DFT results

formula & case & theory & remark & average ICOHP of the Br-Al bonds for added Br coordinated to 1 Al [eV] & mean Br-Al bond order (ICOBI) for added Br bonded to 1 Al \\
\hline
Al(110) slab, initially bare, with Br surface coverage of 8.9 atoms per square nanometre & periodic surface cell, 0.90 nm² in area & r²SCAN+rVV10 & a rebuilt layer, which a real surface needn't reach; from a provisional projection & -6.51 & 0.92 \\
originally bare (0001) face of alpha-Al₂O₃ with 5.1 oxygen atoms removed per square nanometer and 2 Br put in place of each & periodic surface cell, 1.37 nm² in area & r²SCAN+rVV10 & a rebuilt layer, which a real surface needn't reach; from a provisional projection & -6.93 & 0.94 \\
slab of AlN(0001) passivated with NH₂ on ¾ of its uppermost Al atoms and NH₃ on the remaining ¼, after one-for-one replacement of NH₂ by Br to a coverage of 1.0 Br/nm² & periodic surface cell, 1.00 nm² in area & r²SCAN+rVV10 & from a provisional projection; the polar slab has an unscreened field & -4.88 & 0.63 \\